## α-cristobalite SiO2(101) surface with a single-silanol density of 4.9 nm⁻², reaction O-CrO2Cl* + H2O → O-CrO2(OH)* + HCl (co-reactant's ligand exchange; following O-H* + CrO2Cl2 → O-CrO2Cl* + HCl; the grafted Cr is bonded to one O of the surface), slab model with a 1.63 nm² lateral cell
ωB97M-V//r²SCAN+rVV10 results
remark: r2SCAN+rVV10 missed its lab check on barriers
activation energy from the adsorbed state: 0.75 eV
E_TS − E(separated reactants): 0.14 eV
reverse reaction barrier relative to the adsorbed product state: 0.29 eV
overall barrier height, largest energy difference between any state and a later, higher one, counting desorption: 0.79 eV

## corundum (aluminium oxide), Ir_i, charge 0, spin 1/2, about C1 symmetry, nucleus: Ir with 5 O at 2.01 to 2.48 Å and 1 Al at 2.18 Å, part of the defect and with the most spin
DD-PBE0 on HSE06 geometries results
remark: this charge is never the stable one
N↑ − N↓ in the atom's Voronoi cell: 0.773 electrons

## AlN(0001) slab with three F adatoms per four first-layer Al atoms, Al atom (bonded to 3 C, and to F of the surface) of intact adsorbed AlMe3, adsorption density 1.00 nm⁻²
HSE06 ΔSCF on r²SCAN+rVV10 geometries results
remark: its lab check passed, but had no case like this; the slab has an unscreened polarization field; the slab's own field lowers the top's lines by roughly 0.55 eV against the substrate's; a bond of the surface opens
Al 2p3/2 CLS relative to the substrate component: 0.77 eV

## non-crystalline In–Ga–Zn oxide with [In]:[Ga]:[Zn] = 1:4:1, O atom (bonded to 2 Ga and 1 Zn; 3.06 Å from the defect) at an O vacancy (charge +2; the missing O was bonded to 1 In, 1 Ga and 1 Zn; nearest metals Zn at 2.2 Å, In at 2.4 Å, Ga at 2.7 Å, Ga at 3.2 Å and Ga at 3.8 Å)
r²SCAN results
remark: not checked against measurements; a learned potential made the glass; without the cell's charged background, about 0.2 eV higher per unit of positive charge; with the core hole its sign may differ
initial-state O 1s core-level binding energy shift relative to the O average in the defect-free film: -0.06 eV
initial-state contribution to the O 1s binding energy shift, referenced to the same atom with no defect present: 0.24 eV

## layered hexagonal AlN alloyed with Zn and Zr (8.33% and 8.33% of the cation sublattice, respectively), flat layers imposed, pinned to the wurtzite polymorph's (0001) surface mesh, biaxial in-plane strain of +3%, cation disorder from a single Al40Zn4Zr4N48 SQS
r²SCAN results
remark: not checked against measurements
a: 3.264 Å
c: 4.392 Å

## (110) face of bare copper, ordered monolayer of the carboxylic acid C9H18O2 (R-COOH → RCOO* + ½ H2, R = octyl), 3.72 × 10¹⁴ molecules/cm², 1 per cell
rev-vdW-DF2 results
remark: this kind of calculation missed its lab check; such tilts were far too large
off-normal tilt of the molecular chains: 49 degrees

## single Bi atom adsorbed at an A-type, square-microfaceted step of Zn(0001)
RPBE results
remark: the same calculation in r2SCAN+rVV10 missed its lab check on barriers
hopping activation energy on the upper side of the step, on the terrace: 0.088 eV
hopping activation energy along the base of the step: 0.440 eV
E_a for step descent by hopping (initial state at the upper step edge): 0.046 eV
Ehrlich–Schwoebel barrier for hopping (step-descent saddle energy minus terrace saddle energy): -0.042 eV
step-down diffusion barrier via atomic exchange, relative to the upper-edge site: 0.046 eV
ES barrier for descent by exchange, E_saddle(step) − E_saddle(terrace): -0.042 eV

## CH3C(O)CHCCCH_ads on rhodium (100)
r²SCAN+rVV10//rev-vdW-DF2 results
remark: the same calculation in rev-vdW-DF2 missed its lab check
formation energy w.r.t. CH4(g) + H2O(g) + H2(g): 5.97 eV

## Si-Ge bond oxidation in an aqueous medium with H2O2 as the oxidizing agent (SiGe represented by a SiH2(GeH3)-GeH3 cluster), with 6 extra water molecules treated explicitly, 1 mol L⁻¹ etchant, oxidation via a multistep mechanism
ωB97M-V/C-PCM//B3LYP-D4 results
remark: this method missed its lab check; the change with temperature is unreliable; ωB97M-V's barriers for Ge and SiGe are far above those from measured etch rates
log₁₀(k_TST/s⁻¹) per bond (80 °C, [etchant] = 1 M): -7.9

## wurtzite gallium(III) nitride (P63mc), As_N-N_i associate, net spin moment: 1 μB for charge +2, 0 μB for charge +1
DD-r²SCAN + one-dimensional multiphonon theory with HSE06 coupling results
remark: it has rearranged away from the named sites; one charge is never the lowest (negative U); the pair isn't bound at some charges; such values missed their lab check badly, and real capture can be far faster
direct multiphonon hole capture cross-section at 300 K, charge state +1: 1.5e-20 cm²

## gallium(III) phosphide (F-43m), As_Ga at the P core of the 90° Shockley partial dislocation, Burgers vector 1/6⟨112⟩, line along ⟨110⟩, glide plane (111), core structure: glide set, with the double-period reconstruction, one defect per 15.4 Å of line
HSE06 on r²SCAN geometries results
remark: the same calculation in r2SCAN missed its lab check in Si
binding energy to the dislocation in charge state 0 (positive = attractive): 1.39 eV

## aqueous [Ba(C4H5O6)(H2O)8]⁺, tricapped trigonal prismatic, singlet, ligand bound by 1 carboxyl O, protonated at alcohol O ×2 and carboxyl O; ligand, in any protonation state: L-tartrate
ωB97M-V/SMD//B3LYP-D4 with 12 explicit outer waters results
total IAO charge on the outer water molecules: 0.22 e

## Zn0.67Mg0.33O in the flat-layer P6_3/mmc-type hexagonal structure (planarity imposed), cation sites 4.17% occupied by Al and 2.08% vacant for charge neutrality, 0 GPa, Zn29Mg16Al2O48 quasirandom supercell, single configuration
GGA-PBEsol results
remark: not checked against measurements
a: 3.436 Å
c: 4.338 Å

## interstitial O in amorphous In-Zn oxide (In:Zn = 2:1), at a site where it rests at charge 0 as a peroxide ion, with O bonded to In at 2.26 Å, In at 2.31 Å, In at 2.34 Å, and O bonded to In at 2.22 Å, In at 2.33 Å, Zn at 2.47 Å
r²SCAN results
remark: a learned potential made the glass; not checked against measurements, and a related check on crystals missed; one site in one model; includes a lasting rearrangement of the glass
transition level (0/2-) above E_v: 0.41 eV

## AlCl4/D0_23-ZrAl3(110) (Al-terminated)
r²SCAN+rVV10//rev-vdW-DF2 results
remark: the same calculation in rev-vdW-DF2 missed its lab check
energy of formation from Al(s), HCl(g) and H2(g): -6.88 eV

## Si at the Σ11 symmetric tilt grain boundary of bcc W with boundary plane (113) and tilt axis [1-10], solute swapped for a W atom 1.2 Å from the plane of the boundary, one per 1.00 nm² of boundary area
r²SCAN results
remark: this method missed its lab check
segregation energy from substitutional solution in bulk tungsten (negative when the solute is bound): -1.09 eV